Computed values

According to r2SCAN with spin-orbit coupling, CdAlSbS (space group No. 160) has a band gap with spin-orbit coupling in r2SCAN of 0.47 eV.

At the DFT (r2SCAN) level, Mo2BeB (space group No. 38) shows a shear modulus of 201 GPa and a Young's modulus of 487 GPa.

According to r2SCAN+rVV10, Sc4TeS2 (space group No. 166) has a width of the hyperbolic range of photon energy of 0.00 eV, a chroma C* of 3, a lightness L* of 73, a redness a* of 0.00, a yellowness b* of 3 and a least plasma energy over polarisations of 1.32 eV.

At the OFR2 level, FeCoNi3 (space group No. 63) shows a density of 9.10 g/cm³ and a states at Fermi level of 0.73 per eV per atom.

According to DFT (r2SCAN), Cd2Zn2TeSe3 (space group C2) has a formation energy of -0.73 eV per atom.

At the DFT (r2SCAN) level, SrSc2Te4 (space group No. 62) shows a bulk modulus of 47 GPa.

According to DFT (r2SCAN), Nd2RhCu (space group No. 11) has a volume of 23.2 Å³ per atom.

According to r2SCAN+rVV10, SrTi2Bi2O (space group No. 123) has a largest atomic moment of 0.49 μB, a magnetisation of 0.00 T, a size of the spin polarisation at Fermi level of 0.00 % and a lead of parallel spins over the best other order of -23 meV per magnetic atom.